{"compound": "bulk crystalline AlF3", "space_group": "R-3c", "system": "etch reaction AlF3(s) + 2 CH3COOH(g) → AlF(CH3COO)2(g) + 2 HF(g)", "method": "ωB97M-V//r²SCAN+rVV10", "remark": "only r2SCAN+rVV10 has a lab check's verdict", "energy of the overall reaction per atom removed [eV]": 2.83}